formula & space group & case & theory & remark & result \\
\hline
Rb2BaOTe & P212121 & - & HSE06+D3 & - & calculated least direct gap 2.87 eV; density 4.81 g/cm³ \\
Bi$_{2}$Ir$_{3}$Fe$_{4}$Ti$_{9}$ & P4mm & - & r²SCAN & with spin-orbit coupling & energy above competing phases 72 meV/atom \\
K4Zn5W6O25 & R3 & - & r²SCAN & - & calculated band gap 4.05 eV \\
Ta$_{3}$NiS$_{6}$ & P6$_{3}$22 & (0001) surface & r²SCAN & - & work function 4.82 eV \\
YBa$_{2}$O$_{3}$ & P$\bar{3}$m1 & - & r2SCAN+rVV10 & - & net magnetic moment 0.00 μB per atom \\
Zn$_{23}$SiS$_{24}$ & Cm & (0 1 0) surface & r²SCAN & - & surface energy 0.54 J/m² \\
Sn$_{4}$Cu$_{4}$La$_{3}$ & Immm & (0 1 0) surface & r²SCAN & - & work function 4.05 eV \\
Pb3Ru3O10 & I41/amd & - & r²SCAN & - & density 8.75 g/cm³; energy above competing phases -7 meV/atom; cohesive energy 4.74 eV/atom; states at Fermi level 0.28 per eV per atom \\
SiSe & Cmcm & - & HSE06+D3 & - & calculated band gap 0.43 eV \\
Ru$_{2}$Tm$_{3}$Pr$_{2}$ & C2/c & (1 1 0) surface & r²SCAN & - & work function 2.68 eV \\
Ni$_{4}$CuCa$_{3}$Sr$_{3}$O$_{15}$ & R3 & - & r²SCAN & - & shear modulus 53 GPa; Young's modulus 138 GPa \\
Sc$_{5}$Ge$_{4}$Se$_{14}$ & C2/m & - & r2SCAN+rVV10 & - & volume 24.9 Å³ per atom \\
Al$_{9}$Co$_{2}$Ba & P6/mmm & (20$\bar{2}$1) surface, spin-unpolarized & r²SCAN & - & surface energy 1.37 J/m² \\
Cu$_{2}$Ba$_{3}$O$_{5}$ & Immm & - & r²SCAN & - & volume 16.2 Å³ per atom \\
Au$_{2}$W$_{3}$Si$_{6}$ & Immm & - & r²SCAN & - & net magnetic moment 0.00 μB per atom \\
BaSc6Se9 & P-62m & - & r²SCAN & - & shear modulus 25 GPa; Young's modulus 63 GPa \\
Pb$_{5}$InLa & Cm & - & r²SCAN & - & density 10.12 g/cm³; energy above competing phases 79 meV/atom; cohesive energy 3.16 eV/atom; states at Fermi level 0.43 per eV per atom \\
Ta5W17GeSb & I4mm & - & r²SCAN & - & volume 16.9 Å³ per atom \\
LaAsS & P2$_{1}$/m & - & r2SCAN+rVV10 & - & bulk modulus 75 GPa \\
PdNiMo & Pmmn & (1 1 0) surface, spin-unpolarized & r²SCAN & - & surface energy 2.15 J/m² \\
Zn$_{3}$B$_{2}$N$_{4}$ & R$\bar{3}$m & (0001) surface & r²SCAN & - & ionization potential 5.17 eV \\
In2TeSe2 & R3m & - & r²SCAN & - & volume 30.8 Å³ per atom \\
Sn$_{3}$SiO$_{12}$P$_{2}$ & P1 & - & r²SCAN & - & electron self-trapping energy 1.30 eV; depth of the self-trapped electron's level 3.01 eV; depth of the level of an electron self-trapped on Sn 3.01 eV \\
orthorhombic perovskite InYO$_{3}$ & - & (0 0 1) surface & r²SCAN & - & surface energy 1.42 J/m² \\